Computed values

[rev-vdW-DF2] CHCHCCHCHC* → CCHCHC* + C2H2* on W(110) (remark: not checked against measurements): reaction energy (each species adsorbed separately) = -1.15 eV
[r²SCAN on HSE06 geometries] zinc-blende SiGe in #216, silicon vacancy complexed with a carbon-for-silicon substitution, an ordered alloy, charge -1, spin 1/2, about Cs symmetry, nucleus: Ge with 3 Si at 2.42 to 2.45 Å, 3.38 Å from the atom with the most spin (remark: the ground state is unsure; may be spin-contaminated): net spin on the atom (in its Voronoi cell) = 0.088 electrons